Simulation summary

Within PBEsol on HSE06 geometries, nitrogen-site sulfur neighboring gallium-site iron in gallium(III) nitride (charge +1, spin 5/2, about C3v symmetry, nucleus: Ga with 4 N at 1.94 to 1.96 Å, 3.23 Å from the atom with the most spin, mean of 6 alike) (remark: the isotropic part lacks core polarization) is found to have an isotropic hf interaction constant a of ⁶⁹Ga of 11.7 MHz and a b(⁶⁹Ga) (axial hf term, A∥ = a + 2b) of 1.37 MHz.